Computed values

Ba2MnO4 (Pnma, No. 62)
functional: r²SCAN
formation energy: -2.6 eV per atom